Computed values

crystal & space group & method & result \\
\hline
In4As3Te & I-42m & r²SCAN+rVV10 & states at the Fermi level per eV per atom of its element (In 5s) 0.18; states at the Fermi level per eV per atom of its element (In 5p) 0.17; states at the Fermi level per eV per atom of its element (As 4s) 0.10; states at the Fermi level per eV per atom of its element (As 4p) 0.14; states at the Fermi level per eV per atom of its element (Te 5s) 0.056; states at the Fermi level per eV per atom of its element (Te 5p) 0.16 \\
Ti$_{4}$CN$_{3}$ & #166 & r²SCAN & states at the Fermi level per eV per atom of its element (Ti 3d) 0.58; states at the Fermi level per eV per atom of its element (C 2p) 0.088; states at the Fermi level per eV per atom of its element (N 2p) 0.11 \\
EuAu5 & P6/mmm & r²SCAN & states at the Fermi level per eV per atom of its element (Eu 5d) 0.55; states at the Fermi level per eV per atom of its element (Eu 4f) 0.40; states at the Fermi level per eV per atom of its element (Au 5d) 0.089 \\
Mg$_{6}$Pd$_{2}$Ag & #164 & r²SCAN & states at the Fermi level per eV per atom of its element (Pd 4d) 0.14; states at the Fermi level per eV per atom of its element (Ag 4d) 0.033 \\
CuAg$_{2}$ZnGa & #44 & r²SCAN & states at the Fermi level per eV per atom of its element (Cu 3d) 0.091; states at the Fermi level per eV per atom of its element (Ag 4d) 0.048; states at the Fermi level per eV per atom of its element (Zn 3d) 0.006; states at the Fermi level per eV per atom of its element (Ga 4s) 0.069; states at the Fermi level per eV per atom of its element (Ga 4p) 0.42 \\
Tl$_{3}$U$_{3}$NpS$_{8}$ & #166 & r²SCAN+rVV10 & states at the Fermi level per eV per atom of its element (Tl 6s) 0.00; states at the Fermi level per eV per atom of its element (Tl 6p) 0.025; states at the Fermi level per eV per atom of its element (U 6d) 0.12; states at the Fermi level per eV per atom of its element (U 5f) 0.78; states at the Fermi level per eV per atom of its element (Np 6d) 0.10; states at the Fermi level per eV per atom of its element (Np 5f) 0.099 \\
LaPd$_{2}$Au & #123 & r²SCAN & states at the Fermi level per eV per atom of its element (La 5d) 0.20; states at the Fermi level per eV per atom of its element (La 4f) 0.034; states at the Fermi level per eV per atom of its element (Pd 4d) 0.10; states at the Fermi level per eV per atom of its element (Au 5d) 0.039 \\
Gd$_{2}$Cu$_{2}$Cd & #127 & r²SCAN & states at the Fermi level per eV per atom of its element (Gd 5d) 1.13; states at the Fermi level per eV per atom of its element (Gd 4f) 0.050; states at the Fermi level per eV per atom of its element (Cu 3d) 0.088; states at the Fermi level per eV per atom of its element (Cd 4d) 0.011 \\